First-principles data

TASK predicts that a regular Si-Si bond with added H near the interface of SiO2 on relaxed Si0.25Ge0.75(001) (0.7 Å into the Si0.25Ge0.75 from interface 2) (remark: one site in one model; a metastable level in HSE06; the passivant doesn't stay bonded at the defect; the defect moves or rebonds away from this site; its rebonding leaves an atom further out short of a bond; the same calculation in HSE06 missed its lab check) has an energy of the 0/-1 transition level relative to the valence-band edge of Si0.25Ge0.75 of 0.31 eV.